formula & symmetry & method & bulk modulus B0 [GPa] \\
\hline
Cd₁₅Be₈TaO₂₄ & P1 & r2SCAN & 109 \\
SrB₂S₄ & P2₁/c & r2SCAN & 51 \\
Y₁₆TiMo₁₅O₄₈ & P-1 & r²SCAN+U & 186 \\
CuZr7O16 & P1 & r2SCAN & 177 \\
Cu₁₆Fe₈SbSi₇Se₃₂ & C2 & r2SCAN & 69 \\
Ho₃GaSe₂ & Immm & r2SCAN & 76 \\
Mg₂ZnO₃ & P-3m1 & r2SCAN & 175 \\
Hf₄TaRu₅ & P4/mmm & r2SCAN & 219 \\
Y2InN & P63/mmc & r2SCAN & 90 \\
CaNi₆Ge₄ & P-6m2 & r2SCAN & 152 \\
Mn₂Zn₅Ga & Pbam & r2SCAN & 93 \\
Hf₂Al₃C₄ & P6₃/mmc & LDA & 215 \\
Hf3TaGa2 & Fmm2 & r2SCAN & 143 \\
SrGe2 & P-3m1 & r2SCAN & 52 \\
Ca₄Rh₇Sb₆ & Im-3m & r2SCAN & 108 \\
Nb₂Sn & I4/mmm & r2SCAN & 162 \\
Cd₄SiS₆ & Cc & r2SCAN & 42 \\
ordered RuSe₀.₅S₁.₅ & P2₁ & r2SCAN & 172 \\
NbHTe2 & R3m & r²SCAN+rVV10 & 43 \\
Zr₈O₂N₃ & C2/m & r2SCAN & 187 \\
PdIn₁₂V₃O₂₈ & P1 & r2SCAN & 144 \\
Bi₂InTe₄ & R-3m & r²SCAN+rVV10 & 33 \\
CuMgInTe₃ & I-42d & r²SCAN+rVV10 & 47 \\
CuGa₂Te₄ & I-42m & r²SCAN+rVV10 & 39 \\
TmMgAu & P-62m & r2SCAN & 82 \\
K3MnCrO8 & R3m & r2SCAN & 31 \\
Sr₂AuSb & Fm-3m & r2SCAN & 41 \\
CaTi₃N₄ & Pm-3m & r²SCAN+rVV10 & 244 \\
Zr₄TaAl₃ & I4/mcm & PBEsol & 121 \\
LiIr4Al3 & I4/mmm & r2SCAN & 227 \\
Pd₁₃S₂ & P-1 & r²SCAN+rVV10 & 156 \\
LaS₃ & Cmcm & r²SCAN+D4 & 51 \\